Simulation summary

crystal & symmetry & method & optical dielectric constant (real part, 633 nm) & imaginary permittivity ε″ at 633 nm \\
\hline
tetragonal SrMg2PtSi & I4mm & r2SCAN & -2.0 & 18 \\
P2Te & C2/m & r²SCAN+rVV10 & 6.7 & 7.5 \\
tetragonal SrPd2As2 & I4/mmm & r2SCAN & -3.2 & 10 \\
rhombohedral YPd4Zn2Al & R-3m & r2SCAN & -9.1 & 11 \\
tetragonal YbHgF4 & P4/mmm & r2SCAN & 2.0 & 0.60 \\
orthorhombic TaTe3 & Cmcm & r²SCAN+rVV10 & 12 & 14 \\
La2Pt3CuP4 & P-4m2 & r2SCAN & 4.6 & 12 \\
tetragonal Ti2Ge & I4/mcm & r2SCAN & 2.2 & 23 \\
orthorhombic Mg3Pt2Ga3 & Cmcm & r2SCAN & -16 & 15 \\
monoclinic Y4GeAsS2 & P2/m & r2SCAN & 5.6 & 7.6 \\
trigonal NiTeSe & P3m1 & r²SCAN+rVV10 & -11 & 27 \\
monoclinic Zr2IrSi2 & C2/m & r2SCAN & 8.1 & 21 \\
orthorhombic RhSn3 & Cmce & r2SCAN & 2.1 & 30 \\
monoclinic Ba2Sr2Ga3 & C2/m & r2SCAN & -5.3 & 13 \\
tetragonal SmCo2Ge2 & I4/mmm & r2SCAN & 2.9 & 13 \\
monoclinic Ca2Ag2Zn3 & C2/m & r2SCAN & -15 & 11 \\